First-principles data

formula, symmetry, functional, remark, result, experimental value
alpha-disodium molybdate, -, HSE06, -, computed least direct gap 5.99 eV, "optical gap = 4.57 eV (absorption edge from [F(R)hv]^2 plot, UV-Vis diffuse reflectance)"
Co1 Cu2 F9, #164, r²SCAN, -, computed least direct gap 0.39 eV, -
GeSe3, P21/m, HSE06, -, computed least direct gap 0.53 eV; computed band gap with spin-orbit coupling 0.34 eV, "GeSe3 (amorphous): optical gap = 2.04 eV (film, evaporated, as-deposited, Tauc plot)"
O3 Sn1 Ta1, #5, HSE06, -, computed least direct gap 0.10 eV; computed band gap with spin-orbit coupling 0.00 eV, -
CuCdF4, I4/mcm, HSE06, -, computed least direct gap 5.50 eV; computed band gap with spin-orbit coupling 5.13 eV, -
Bi2 Cd1 S4, #166, HSE06+D3, -, computed least direct gap 1.39 eV; computed band gap with spin-orbit coupling 0.84 eV; density 6.75 g/cm³; energy above competing phases 39 meV/atom, -
KSn3As3, Pnma, HSE06, -, computed least direct gap 1.11 eV, -
α-strontium metasilicate, -, HSE06, -, computed least direct gap 6.48 eV; computed band gap with spin-orbit coupling 6.42 eV, -
Ho2Pt2O7 pyrochlore, -, HSE06, 4f levels left out, computed least direct gap 3.67 eV; computed band gap with spin-orbit coupling 3.09 eV, -
P1 S2 Se1 Zn1, #12, HSE06+D3, -, computed least direct gap 3.05 eV; computed band gap with spin-orbit coupling 2.90 eV; density 3.97 g/cm³; energy above competing phases 7 meV/atom, -
Ba3 In2 O6, #139, r2SCAN+rVV10, -, computed least direct gap 1.94 eV, -
Nd3SbO7, Cmcm, HSE06, 4f levels left out, computed least direct gap 4.86 eV; computed band gap with spin-orbit coupling 4.59 eV, -
O5 Ta1 Ti1 Tl1, #62, HSE06, -, computed least direct gap 4.11 eV; computed band gap with spin-orbit coupling 4.10 eV; density 7.27 g/cm³; energy above competing phases 1 meV/atom, -
Zn3O(SO4)2, Cmcm, HSE06, -, computed least direct gap 5.60 eV; density 3.81 g/cm³; energy above competing phases 13 meV/atom, -
ZnGaAlO4, Imma, HSE06, -, computed least direct gap 5.17 eV; density 5.43 g/cm³; energy above competing phases 7 meV/atom, -
Ge3As2Te6, R-3m, HSE06, -, computed least direct gap 0.54 eV, -